Computed values

At the HSE06 hybrid DFT level, cubic Y3ScO6 (space group Ia-3, #206) shows a calculated least direct gap of 5.37 eV and a calculated band gap with spin-orbit coupling of 5.35 eV.
At the HSE06+D3 level, rhombohedral MgGa2Se2S2 (space group R-3m, #166) shows a calculated least direct gap of 2.51 eV, a calculated band gap with spin-orbit coupling of 2.46 eV, a density of 4.23 g/cm³ and an energy above competing phases of -9 meV/atom.
At the HSE06 hybrid DFT level, rhombohedral Hg3In2Se6 (space group R3, #146) shows a calculated least direct gap of 0.95 eV.
When Al2SiO5 (Pnnm) is measured, the band gap is 9.2 eV (andalusite, 300 K, normal-incidence specular reflectance) and the density is 3.17 g/cm³ (andalusite, from specific gravity). At the HSE06 hybrid DFT level, Al2SiO5 (space group Pnnm) shows a calculated least direct gap of 6.86 eV, a density of 3.15 g/cm³ and an energy above competing phases of -3 meV/atom.
According to HSE06 hybrid DFT, orthorhombic BaGd2S4 (space group Pnma, #62) has a calculated least direct gap of 2.66 eV and a calculated band gap with spin-orbit coupling of 2.65 eV.
At the HSE06 hybrid DFT level, monoclinic AgInTeSe (space group Cc, #9) shows a calculated least direct gap of 0.92 eV and a calculated band gap with spin-orbit coupling of 0.78 eV.
At the HSE06 hybrid DFT level, chalcopyrite CuBSe2 shows a calculated least direct gap of 2.38 eV, a density of 5.68 g/cm³ and an energy above competing phases of -8 meV/atom.
At the r2SCAN meta-GGA level, BiGaSe3 (space group P21/m) shows a calculated least direct gap of 1.51 eV.